Calculated properties

Crystal, Space group, Theory, Average electron effective mass [mₑ]
SbF3, Ama2, r²SCAN+rVV10, 1.60
LaHBr2, #194, r²SCAN+rVV10, 4.30
AgOHF, #19, r2SCAN, 0.78
ordered LiCd0.5Zn0.5P, #160, r2SCAN, 0.16
PaSr6O8, #225, r2SCAN, 0.68
RhGaSe3, #62, r²SCAN+rVV10, 0.97
RuEuBa2O6, #12, r2SCAN, 4.90
IrVSi, #216, r2SCAN, 0.42
Bi3AlBa3, #64, r²SCAN+rVV10, 0.54
Cu3TlSe2, #12, r2SCAN, 0.36
ordered PbSe0.25S0.75, #166, r²SCAN+rVV10, 0.18
skutterudite Ir2Sn3S3, -, r2SCAN, 1.00
Na2SHBr, #11, r2SCAN, 0.36
calcium tellurate, #14, r2SCAN, 0.53
NaGdPd2F8, I422, r2SCAN, 1.90
WTl2RbCl8, #10, r²SCAN+U+rVV10, 2.80
ordered InGa0.5Al0.5S3, #15, r2SCAN, 0.47
BeGeN2, #122, r2SCAN, 0.38
OsAgBa2O6, #87, r2SCAN, 3.60
CuC10N2H6Br6, #2, r²SCAN+rVV10, 23.00
La7MnCl12, R-3, r²SCAN+rVV10, 1.90
Cr2InF6, #5, r²SCAN+U, 5.90
PtLaO3, #57, r2SCAN, 2.70
SrS4O13, C2/c, r2SCAN, 0.83
C9H9N3O6RbS2V, #2, r²SCAN+rVV10, 29.00
K2MgZnF6, P4/mmm, r2SCAN, 0.55
Ca11GaSb9, Iba2, r²SCAN+rVV10, 1.90
CoMnO4, P2/m, r²SCAN+U+rVV10, 1.00
VMnKS3, #63, r2SCAN, 0.91
Sr2Fe2P3O12F2, #2, r²SCAN+U, 5.30
C9H10N2OS, #4, r²SCAN+rVV10, 3.60
Cs2Cu2MgBr6, C2/m, r²SCAN+rVV10, 0.29